DFT results

We ran rev-vdW-DF2 on BuNH2 adsorbed on W(110), with half a layer of O in threefold hollows (2×1) (molecular adsorbate, areal density 0.88 nm⁻²) and found that its shortest bond from adsorbate N to surface W is 2.33 Å.